- pristine TiN(100), reaction SiH3(NSi2H6) → SiH2(NSi2H6)* + H* at a full inhibitor layer of butanethiol (bound by BuSH → C4H9S* + ½ H2; 5.6 per nm²), less one molecule per cell,, 1.78 nm² cell: optB88-vdW//r2SCAN+rVV10 (remark: not checked against measurements; its electronic state is in doubt; the reference layer relaxed to a lower form) barrier height measured from the adsorbed state 1.72 eV
- amorphous HfO2 with 6.7 OH per nm², carrying the product of O-H* + Ru(dmpd)2 → O-Ru(dmpd)* + Hdmpd, reaction Ru(dmpd)* + H2 → RuH(dmpd)* + H* (with that H on an atom that held the fragment), 1.19 nm² cell: optB88-vdW//r2SCAN+rVV10 (remark: not checked against measurements; one patch of a glass that a learned potential made; the precursor's own reaction is doubtful) barrier height measured from the adsorbed state 0.95 eV, transition-state level, with the zero of energy at the separated reactants 0.66 eV